MnPt2Ni9 (#10), point defect V(Pt)^{×}, 24-atom cell by GGA-PBE -> density of states within about 0.4 eV of the Fermi energy 1.335 states/eV per atom, spin polarisation in the vicinity of the Fermi level -41.01 %, total spin moment per cell 19.14 Bohr magnetons, highest spin moment of any atom 3.298 Bohr magnetons
PbSiGe2 (#115), point defect O(i)^{×}, 32-atom cell by r2SCAN meta-GGA -> density of states within about 0.4 eV of the Fermi energy 0.068 states/eV per atom
NaAlGe (#129), point defect Hf(Na), 12.5% Hf by TPSS -> density of states within about 0.4 eV of the Fermi energy 0.314 states/eV per atom
Zn2CdSb2P4 (#111), point defect Cu(Cd), 1 in 4 by GGA-PBE -> density of states within about 0.4 eV of the Fermi energy 0.245 states/eV per atom